1. simple cubic As: MACE-MPA-0 (machine-learned potential) G_Hill 43.53 GPa, polycrystalline Young's modulus (Hill) 111.3 GPa, elastic stiffness c11 217.2 GPa, elastic stiffness c12 17.37 GPa, elastic stiffness c44 23.03 GPa; vs measured: As (R-3m): Young's modulus 39 GPa